Calculated properties

According to r²SCAN, a beta-iron monoboride(001) slab [Pnma] (7.9 Å thick film) has a magnetization M of 1.05 Bohr magnetons per atom.
At the GGA-PBE level, Co2AgCu2 [C2/m] shows a magnetization M of 0.66 Bohr magnetons per atom.